Calculated properties

| Formula | Space group | Functional | Mean plasma energy ħω_p [eV] |
|---|---|---|---|
| F₃O₃Sb₂ | R32 | r2SCAN+rVV10, from the Fermi surface | 3.42 |